DFT results

compound  space group  method  result  measured
AgCd2GaSe4  Cm  r2SCAN  a-axis lattice constant 15.44 Å; unit-cell parameter b 4.196 Å; lattice parameter c 7.409 Å; density 5.532 g cm⁻³; mean nearest-neighbour distance 2.512 Å; cell angle beta (conventional cell) 116.1 °  AgCd2GaSe4 (orthorhombic wurtzite superstructure): density 5.763 g/cm³ (calculated from lattice parameters)
Sr2Cu3O5  Cmmm  r2SCAN  atomic volume 13.1 Å3/atom  -